Computed values

crystal, space group, system, experiment, functional, remark, surface energy [J/m^2]
rutile MgF2, P42/mnm, "(100) surface, 11.7 Å film", -, GGA-PBE, -, 0.67
Sc5InN6, C2/m, "(100) surface, 14.3 Å film", -, GGA-PBEsol, -, 2.86
(11-20)-oriented hexagonal AgAl surface, "P-6m2, no. 187", 4.4 Å thin film, -, GGA-PBEsol, -, 1.18
(10-10)-oriented InN surface, -, 12.3 Å thin film, -, PBE+D3, -, 1.43
(101)-oriented tetragonal RuNiSi4 surface, "P4/mmm, no. 123", 9.5 Å thin film, -, GGA-PBEsol, -, 1.39
(10-10)-oriented 6H-ZnS surface, -, 10.8 Å thin film, -, DFT-LDA, -, 1.02
(111)-oriented Mo surface, -, 7.3 Å thin film, Mo (Im-3m): mean surface energy 1.96 J/m² (solid at melting point), DFT-LDA, doubtful: it includes the strain energy of another functional's geometry, 3.69
(001)-oriented rock salt CdO surface, -, 9.4 Å thin film, "CdO (Fm-3m): mean surface energy 0.5 J/m² (rough surface enthalpy from heat of dissolution of powder, heat of solution calorimetry)", WC, doubtful: it includes the strain energy of another functional's geometry, 0.69
(010)-oriented orthorhombic HfZrTiN3 surface, "Imm2, no. 44", 6.7 Å thin film, -, GGA-PBEsol, -, 1.56
(10-10)-oriented hexagonal NiSe surface, "P63/mmc, no. 194", 6.3 Å thin film, -, PET-OMat-S (machine-learned potential), -, 0.40
(100)-oriented orthorhombic GeSiO4 surface, "Pmn21, no. 31", 5.6 Å thin film, -, GGA-PBEsol, -, 1.17
(001)-oriented rutile-type SiO2 surface, -, 4.0 Å thin film, SiO2 (amorphous): mean surface energy 0.27 J/m² (surface enthalpy), PBE+D3(BJ), doubtful: it includes the strain energy of another functional's geometry, 3.49